According to HSE06 hybrid DFT, a (100) film of AgAlO2 (about 11 Å thick, with Au for the outermost Ag) has an EA of 3.8 eV.
At the PBEsol+D3 level, CdBaOS (11-20) (space group P63mc) (4.2 Å film) shows a VBM depth below vacuum of 4.2 eV.
At the r2SCAN meta-GGA level, In_Ge (site 3 of 7) in Sn7Ge7Si2 (space group P3m1) (1 in 21) shows an energy of substitution of 0.5 eV.
According to GW (G₀W₀@r2SCAN), N substituting for O (4-fold site) in CaBi2SnO6 (space group R3) (1 in 18) (remark: doubtful: the cells may differ in a second way, such as a distortion that only some of them made, so their differences needn't come from the stated change) has a calculated largest Eg near the Fermi energy of 2.108 eV and a calculated E_LUMO − E_HOMO of 2.108 eV.
At the DFT-LDA level, ZrAsS (100) (space group Immm) (8.9 Å film) shows a DOS near EF (about ±0.2 eV) of 0.126 states/eV per atom.
According to TM, Nb10Ge7 (space group P-31m) has a DOS near EF (about ±0.4 eV) of 0.527 states/eV per atom.
At the r2SCAN meta-GGA level, SnZr2 (space group I4/mmm) shows a calculated bandgap energy of 0.0 eV.
At the DFT (PBEsol) level, a (110) film of Ti3W2Zn (about 9 Å thick, with Zr for the outermost Ti) shows a calculated bandgap energy of 0.0 eV.
According to r2SCAN meta-GGA, Ge substituting for Al (5-fold site) in LaAl3Si (space group I4mm) (1 in 15) has an energy of substitution of -0.2 eV.
At the HSE06@PBE level, Va_S^0 (site 4 of 5) in Cd6S5Se (space group Cm) (24-atom cell) shows a calculated largest Eg near the Fermi energy of 1.999 eV and a calculated E_LUMO − E_HOMO of 1.999 eV.
At the PET-OMat-S (machine-learned potential) level, Al5Ru2Co2Pt (space group C2/m) shows a formation energy from the elements of -0.5 eV/atom.
At the r2SCAN meta-GGA level, Al2Si2SO5 (space group Cm) (remark: doubtful) shows an electron effective mass m* of 1.16 m_0.
According to PET-OMat-S (machine-learned potential), Rh4Co (space group C2/m) has a C44 of 114.7 GPa, a polycrystalline Poisson's ratio ν (Hill average) of 0.240, a longitudinal sound speed in the polycrystalline material of 5.781 km/s, a transverse sound velocity vt of the polycrystalline aggregate of 3.381 km/s and a Debye temperature ΘD from the average sound velocity of 468.3 K.
At the DFT (PBEsol) level, WV2 (10-10) (space group P63/mmc) (4.2 Å film) shows a DOS near EF (about ±0.2 eV) of 1.830 states/eV per atom.
According to HSE06 hybrid DFT, gallium antimonide (GaSb) (space group I-4m2) has a DOS near EF (about ±0.2 eV) of 0.332 states/eV per atom and a ⟨vF⟩ of 13.98 10⁵ m/s.
According to HSE06 hybrid DFT, Hf6N5 (space group C2/m) has a calculated bandgap energy of 0.0 eV.